DFT results

| Formula | Space group | Case | Functional | Remark | Result |
|---|---|---|---|---|---|
| Ta2W3Zr | P4/mmm, tetragonal | - | rev-vdW-DF2 | - | electronic density of states near the Fermi level (within about 0.2 eV) 0.990 states/eV per atom |
| Fe2NiPd | Cmmm | - | HSE06 | - | electronic density of states near the Fermi level (within about 0.2 eV) 0.452 states/eV per atom; spin polarization P close to the Fermi level -56.76 %; max. atomic spin moment m_s 3.373 μ_B |
| As3In4N | P3m1, trigonal | at 4.5 GPa | TM | - | electronic density of states near the Fermi level (within about 0.2 eV) 0.094 states/eV per atom |
| WCuSe2 | P63mc | - | HISS | - | electronic density of states near the Fermi level (within about 0.2 eV) 0.278 states/eV per atom |
| AlPd2SrTi | I-4m2, tetragonal | on the lattice of SrScPd2Al | HSE06 | - | electronic density of states near the Fermi level (within about 0.2 eV) 0.939 states/eV per atom |
| Rh5W3 | Amm2, orthorhombic | at 4.5 GPa | HSE06 | - | electronic density of states near the Fermi level (within about 0.2 eV) 0.573 states/eV per atom |
| GaInNAs | Pmn21 | -2% biaxial strain in the (001) plane | PBEsol | - | electronic density of states near the Fermi level (within about 0.2 eV) 0.032 states/eV per atom; total energy per atom referenced to zero strain 5.847 meV atom⁻¹; average in-plane stress (tensile positive) -2.543 GPa |
| B2Nb4SSn | P-6m2, hexagonal | - | HSE06 | - | electronic density of states near the Fermi level (within about 0.2 eV) 0.316 states/eV per atom; Voigt–Reuss–Hill shear modulus 110.0 GPa; VRH-averaged elastic modulus E 274.2 GPa; elastic modulus C11 298.1 GPa; elastic modulus C12 106.6 GPa; elastic modulus C13 128.2 GPa |
| AsGaOSi | P4/nmm, tetragonal | on the lattice of CrAsSiO | AM05 | doubtful | electronic density of states near the Fermi level (within about 0.2 eV) 0.467 states/eV per atom |
| BaNiZn | P-6m2, hexagonal | - | r2SCAN+rVV10 | - | electronic density of states near the Fermi level (within about 0.2 eV) 0.487 states/eV per atom; avg. Fermi velocity v_F 4.551 10⁵ m/s |
| CGe3 | R-3m, rhombohedral | on the lattice of Si3C | LDA | - | electronic density of states near the Fermi level (within about 0.2 eV) 0.169 states/eV per atom |
| Ag2Al4MoNb | P-4m2, tetragonal | - | MS-PBEl | - | electronic density of states near the Fermi level (within about 0.2 eV) 0.583 states/eV per atom |